First-principles data

Calculations on the band of the symmetric Ru-C stretch of C bonded to O and Ru (one mode per cell) at the reacting site after the step Ru(chd)(CO)3 → Ru(chd)(CO)2* + CO (chd = 1,3-cyclohexadiene) on (0001)-oriented β-Si₃N₄ with 6.0 NH₂ and 6.0 NH surface species per nm² (cell covering 1.5 square nanometres) with rev-vdW-DF2 (remark: the product may have lower forms) yield a mean bond length ⟨r⟩ of the stretching bonds of 1.889 Å.

With rev-vdW-DF2, we obtain for the band of the O-H stretch of OH bonded to Si (one mode per cell) at the reacting site before the step O-SiMe3* + WF6 → O-WF5* + SiMe3F (earlier: SiMe3(NMe2) binds at O-H and loses NMe2 as HNMe2) on OH-terminated α-cristobalite SiO₂(101) with 4.9 single Si-OH groups per nm² (cell covering 1.6 square nanometres) a mean bond length ⟨r⟩ of the stretching bonds of 0.974 Å.

Calculations on the band of the antisymmetric C-H stretch of CH3 bonded to N (mixed with the antisymmetric C-H stretch of CH3 bonded to Si; the higher in wavenumber of 2 such; 2 modes per cell) at the reacting site after the step SiMe2(NMe2)2 → SiMe2(NMe2)* + NMe2* on clean α-Al₂O₃(0001) surface (cell covering 1.4 square nanometres) with r²SCAN+rVV10 (remark: other bonds also changed, which the equation doesn't show; the product may have lower forms) yield a mean bond length ⟨r⟩ of the stretching bonds of 1.091 Å, a Cartesian interatomic force constant along the bond of 30.7 eV/Å² and a weight of the assigned motion in the band of 76 %.

With PBEsol, we obtain for the band of the antisymmetric Ge-H stretch of GeH3 bonded to Ge (2 modes per cell) at the reacting site after the step Ge2H6(g) → Ge2H5* + H* (at the two atoms of one dimer (bare Ge and bare Ge)) on Si (001) (2×1 phase, H-capped elsewhere) (cell covering 2.4 square nanometres) (remark: the product may have lower forms) a mean bond length ⟨r⟩ of the stretching bonds of 1.536 Å.

Calculations on the band of the antisymmetric C-H stretch of CH3 bonded to Al (4 modes per cell) at the reacting site before the step AlMe2* → AlMe* + Me* (earlier: AlMe3 monomer dissociates at its bond to Me) on adsorbate-free amorphous InGaZnO₄ (cell covering 1.2 square nanometres) with r²SCAN+rVV10 (remark: one small patch, and a learned potential made the glass) yield a mean bond length ⟨r⟩ of the stretching bonds of 1.098 Å and a Cartesian interatomic force constant along the bond of 29.3 eV/Å².

Calculations on the band of the C-H stretch of CH3 bonded to Si (the lower in wavenumber of 2 such; one mode per cell) at the reacting site after the step SiMe3* → SiMe2* + Me* (earlier: SiMe3(NMe2) dissociates at its bond to NMe2) on clean Ru(0001) (cell covering 1.0 square nanometres) with rev-vdW-DF2 (remark: the product may have lower forms) yield a mean bond length ⟨r⟩ of the stretching bonds of 1.126 Å.

With PBEsol, we obtain for the band of the Hf-O stretch of O bonded to Hf and Ta (mixed with the antisymmetric Hf-O stretch of O bonded to three Hf and Ta; one mode per cell) at the reacting site after the step O-H* + TaCl5 → O-TaCl4* + HCl on OH-covered monoclinic HfO₂(1̄11) (2.3 terminal OH nm⁻², 2.3 bridging OH nm⁻²) (cell covering 1.3 square nanometres) (remark: the product may have lower forms) a mean bond length ⟨r⟩ of the stretching bonds of 2.103 Å.

With rev-vdW-DF2, we obtain for the band of the symmetric Rh-C stretch of CH bonded to two C and Rh (mixed with the skeletal bend at CH bonded to two C and Rh; 2 modes per cell) at the reacting site before the step C5H5* + H* → CpH (earlier: CpH dissociates at a bond to H) on clean Rh(111) (cell covering 1.0 square nanometres) a mean bond length ⟨r⟩ of the stretching bonds of 2.194 Å.